Calculated properties

| formula | case | method | remark | reaction entropy at 298 K and 1 bar [J/(mol K)] | zero-point contribution to the reaction enthalpy [kJ/mol] |
|---|---|---|---|---|---|
| gas-phase reaction HfCp2Cl2 + cyclo[OSiH2OSiH2OSiH2] → Hf(OSiH2OSiH2OSiH2Cl)Cp2Cl | second reactant: a molecular model of a siloxane ring of three Si; surface modeled: silica | ωB97X-D3(BJ) | - | -153.5 | 0.1 |
| the gas-phase oxidative addition Rh(acac)(CO) + CH4 → RhH(acac)(CH3)(CO) | acac: acetylacetonate | ωB97X-D3(BJ) | a species has a lower, rearranged form | -134.3 | 0.9 |
| the gas-phase reaction Hf(CH3O)3Cp + Si(OH)(NH2)3 → Hf(OSi(NH2)3)(CH3O)2Cp + CH3OH | second reactant: a molecular model of a silanol on nitride; surface modeled: silicon nitride | ωB97X-D3(BJ) | - | -38.1 | 1.9 |
| gas-phase conversion of InCl3 to InCl2I via protonolysis by HI with release of HCl | - | ωB97X-D3(BJ) | - | 5.7 | 2.3 |
| the gas-phase oxidative addition PtCl2(CO) + CH4 → PtH(CH3)Cl2(CO) | - | ωB97X-D3(BJ) | a species has a lower, rearranged form | -129.6 | 0.0 |
| gas-phase reaction Si(CH3)3(OCH3) + Si(OH)(OSiH3)3 → Si(CH3)3(OSi(OSiH3)3) + CH3OH | second reactant: a molecular model of a lone silanol; surface modeled: silica | ωB97X-D3(BJ) | - | -36.0 | 2.1 |
| insertion channel of the gas-phase SiH2 + Al(CH3)3 reaction leading to Al(SiH2CH3)(CH3)2 | - | ωB97X-D3(BJ) | - | -133.1 | 18.3 |
| gas-phase protolysis IrCp(CO)2 + N2H4 → Ir(NH2NH)(CO)2 + CpH | - | ωB97X-D3(BJ) | - | 9.8 | -1.9 |